Simulation summary

formula & space group & case & theory & remark & result \\
\hline
clean TiN(100) & - & inhibitor layer of 1,3-dimethylimidazol-2-ylidene (bound by IMe → C5H7N2* + ½ H2), A = 1.78 nm² per cell & optB88-vdW//r2SCAN+rVV10 & r2SCAN+rVV10 missed its lab check on layers' densities and losses & saturation uptake per unit area, until sites run out or further molecules gain over 0.5 eV less than the first 3.4 molecules per nm² \\
OH-terminated SiO$_{2}$(101) (α-cristobalite, single silanols, 4.9 OH nm⁻²) & - & etch step (*O)3Si(CH3) + HF(g) + H2O(g) → (*O)2SiF(CH3) + *OH + H2O(g) (HF breaking the Si-O back bond, with H2O as the proton's relay), simulation cell of 1.63 nm² & HSE06-D3(BJ)//r2SCAN+rVV10 with a ωB97M-V cluster correction & not checked against measurements & simultaneous adsorption energy of both reactant molecules (below zero when bound) -1.26 eV; relative energy of the separated products (separated reactants = 0) 0.66 eV; energy of the adsorbed products relative to the separated reactants 0.25 eV \\
AlN(0001) slab in which three of every four top aluminum atoms carry NH$_{2}$ and the fourth carries NH$_{3}$ & - & tricarbonyl(cycloheptatriene)molybdenum adsorbed, in-plane cell area 1.00 nm², pressure of the gas 10 Pa & transition-state theory on HSE06-D3(BJ)//r2SCAN+rVV10 & not checked against measurements; the polar slab has an unscreened field & log10 θ$_{mol}$,eq (fractional, non-reactive) at 250 °C -7.5 \\
β-Si$_{3}$N$_{4}$ & - & C$_\text{N}$-V$_\text{N}$ pair, charge +1, spin 1/2, on the N site with 3 Si at a mean 1.74 Å and the N site with 3 Si at a mean 1.74 Å, about C1 symmetry, nucleus: N with 3 Si at 1.72 to 1.74 Å, 2.8 Å from the atom with the most spin & DD-PBE0 on HSE06 geometries & this charge is never the stable one & isotropic hyperfine parameter A$_{iso}$ of ¹⁴N 6.66 MHz; ¹⁴N dipolar HFCC A$_{dip}$ (A∥ = A$_{iso}$ + 2A_dip) 1.45 MHz; ¹⁴N nuclear quadrupole coupling constant -2.13 MHz; integrated spin magnetization in the atom's Voronoi volume 0.026 electrons \\
the gas-phase dissociative ionization e⁻ + GaCl2(SMe) → GaCl2⁺ + SMe + 2 e⁻ & - & - & B2GP-PLYP-D3(BJ)//ωB97X-D3(BJ) & not checked against measurements & thermodynamic energy threshold E$_{thr}$ at 0 K 11.39 eV \\
amorphous In-Ga oxide (In:Ga = 1:1) & - & O atom (bonded to 1 In and 3 Ga; 3.44 Å from the defect) at interstitial H (charge -1; as H on metal; nearest metals In at 1.9 Å, In at 2.0 Å, Ga at 2.6 Å, In at 2.9 Å and Ga at 3.4 Å) & LAK on r2SCAN geometries & such values missed their lab check; a learned potential made the glass; usually not the lowest form at this charge; includes a lasting rearrangement of the glass & ¹⁷O QCC (C_Q) -2.00 MHz \\
hexagonal Nb$_{5}$Ge$_{3}$ & - & r2SCAN-relaxed structure & LAK & - & specific Sharvin conductance, (0001) plane 0.314 ×10¹⁵ S/m²; specific Sharvin conductance, (10$\bar{1}$0) plane 0.226 ×10¹⁵ S/m²; specific Sharvin conductance, (11$\bar{2}$0) plane 0.226 ×10¹⁵ S/m²; specific Sharvin conductance, (10$\bar{1}$1) plane 0.291 ×10¹⁵ S/m² \\
CNH* → NH* + C* on the Si-terminated C49-TiSi$_{2}$(021) surface (a < c < b) & - & - & r2SCAN+rVV10//rev-vdW-DF2 & not checked against measurements & ΔE$_{rxn}$ (species adsorbed separately) -1.42 eV \\
gas-phase reaction [AlCl2(OAc)]2 → 2 AlCl2(OAc) & - & - & a collision-limit estimate on r2SCAN-D4//PBE0-D3(BJ) & not checked against measurements & log10 of an upper bound on the high-pressure rate constant in s⁻¹ at 200 °C 3.2; log10 of an upper bound on the high-pressure rate constant in s⁻¹ at 300 °C 6.1; log10 of an upper bound on the high-pressure rate constant in s⁻¹ at 400 °C 8.2 \\
isolated neutral Rb–Mo diatomic system & - & spin-polarized (unrestricted), lowest state found & scalar-relativistic r2SCAN & - & net number of unpaired electrons at 0.3 Å 1; net number of unpaired electrons at 0.4 Å 1; net number of unpaired electrons at 0.45 Å 1; net number of unpaired electrons at 0.5 Å 1; net number of unpaired electrons at 0.6 Å 1; net number of unpaired electrons at 0.7 Å 1 \\
TiSi & Pnma & free-standing 0.33 nm thick (100) film, 4 atomic layers, both faces Ti-terminated and cut 0.86 Å above the next Si layer, 300 K, current along [001] & RPBE on rescaled r2SCAN geometries & not checked against measurements; very sensitive to the Fermi level & width-normalised ballistic conductance for a chemical potential shift of -0.2 eV 3.03 G₀/nm; width-normalised ballistic conductance for a chemical potential shift of -0.1 eV 1.98 G₀/nm; width-normalised ballistic conductance for a chemical potential shift of +0.1 eV 1.12 G₀/nm; width-normalised ballistic conductance for a chemical potential shift of +0.2 eV 3.17 G₀/nm \\
clean (110) facet of W & - & reaction [C2H3O2]* + MoO2Cl2 → Cl* + [C2H3O2]MoO2Cl* at a full inhibitor layer of acetic acid (bound by AcOH → C2H3O2* + ½ H2; 7.4 per nm²), in-plane cell area 1.48 nm², pressure of the gas 10 Pa & transition-state theory on rev-vdW-DF2//r2SCAN+rVV10 & not checked against measurements; an unconfirmed saddle; the adsorbed precursor is ionized, so this holds only at about one per cell; with estimated vibrations & decadic logarithm of the rate coefficient in s⁻¹ for reaction out of the adsorbed state at 400 °C -5.0 \\
TaReSi & P-62m & r2SCAN structure & LAK + Boltzmann transport with a constant mean free path & the same calculation in r2SCAN missed its lab check; the mean Hall coefficient's sign depends on the scattering that is assumed; may not be converged & weak-field ordinary Hall coefficient at 295 K with the magnetic field along the a axis 0.246 ×10⁻¹⁰ m³/C; ordinary Hall coefficient R$_{0}$ in the low-field limit (T = 295 K, H ∥ c, negative for electrons) -0.583 ×10⁻¹⁰ m³/C; direction-averaged initial slope dρ_H/dB of the ordinary Hall resistivity at 295 K (negative if electron-like) -0.030 ×10⁻¹⁰ m³/C \\
InAl7N8 & Cm & La on In's site, an ordered alloy & DD-RSH-CAM & a charge may not be stable; less sure for a partly filled d or f shell & (+/2+) level relative to the valence band maximum 0.52 eV; (+/2+) level's depth below the conduction band minimum 4.71 eV; (0/+) level relative to the valence band maximum 1.31 eV; (0/+) level's depth below the conduction band minimum 3.91 eV \\
Ni(cyclo[CCHCHCHCH]) adsorbed on Ni-terminated δ-Ni2Si(100) (axes b < a < c) & - & - & rev-vdW-DF2 & - & shortest Ni-Si distance (adsorbate Ni, surface Si) 2.29 Å; shortest nickel-nickel bond from adsorbate to surface 2.53 Å; shortest C-Ni distance (adsorbate C, surface Ni) 2.09 Å; Ni–C bond distance in the adsorbate 1.88 Å; maximum C–C bond distance in the adsorbate 1.47 Å \\
underdense amorphous InGaZnO$_{4}$ of density 5.53 g/cm³ & - & In atom (bonded to 5 O; 3.30 Å from the defect) at an O vacancy (charge 0; the missing O was bonded to 2 Ga and 3 Zn; nearest metals Zn at 1.7 Å, Ga at 1.7 Å, Ga at 2.3 Å, Zn at 2.4 Å and Zn at 2.5 Å) & HSE06 on r2SCAN geometries & such values missed their lab check, which had only other elements; a learned potential made the glass & indium-115 quadrupolar coupling C_Q 172 MHz \\